DFT results

Calculations on the (110) La3B2N3 surface (space group #10) with r2SCAN yield a ΔE_ads (molecularly adsorbed N2, this calculation's functional) of -0.53 eV.